Computed values

| Compound | Space group | Case | Functional | Result |
|---|---|---|---|---|
| tetragonal NiPd2RuGe2(100) surface | P4/nmm, tetragonal | 5.5 Å thick layer | GGA-PBE | density of states within about 0.2 eV of the Fermi energy 0.661 states/eV per atom |
| WTa | - | (100) surface slab, ~8 Å thick | GGA-PBE | density of states within about 0.2 eV of the Fermi energy 0.985 states/eV per atom |
| monoclinic Al5Cu3Ag2(010) surface | C2/m, monoclinic | 8.3 Å thick layer | revPBE+D3(BJ) | density of states within about 0.2 eV of the Fermi energy 0.385 states/eV per atom |
| anti-NiAs-type NbN | - | - | GGA-PBEsol | density of states within about 0.2 eV of the Fermi energy 0.199 states/eV per atom; Fermi velocity averaged over the Fermi surface 4.752 10⁵ m/s |
| CdI2-type PdTe2(10-10) surface | - | 17.7 Å thick layer | RPBE | density of states within about 0.2 eV of the Fermi energy 0.426 states/eV per atom |
| monoclinic Cu3Ni | C2/m, monoclinic | - | WC | density of states within about 0.2 eV of the Fermi energy 0.517 states/eV per atom; Fermi velocity averaged over the Fermi surface 5.063 10⁵ m/s |
| tetragonal ZrTi2CN2(110) surface | I4mm, tetragonal | 6.6 Å thick layer | r²SCAN | density of states within about 0.2 eV of the Fermi energy 0.285 states/eV per atom |
| TiHfCN | R3m | - | GGA-PBE | density of states within about 0.2 eV of the Fermi energy 0.295 states/eV per atom; Fermi velocity averaged over the Fermi surface 6.738 10⁵ m/s |